Calculated properties

formula, symmetry, method, mean distance d_avg of the 6 nearest atoms from the Zr site [Å]
SnZrSe4, #12, r²SCAN+rVV10, 2.708